diamond cubic Si in Fd3̄m, point defect Wᵢ, charge +1, spin 1/2, about C3v symmetry, nucleus: Si with 4 Si at 2.35 to 2.36 Å, 4.53 Å from the atom with the most spin, mean of 3 alike by PBEsol on HSE06 geometries (remark: sensitive to the k-mesh) -> net spin on the atom (in its Voronoi cell) 0.004 electrons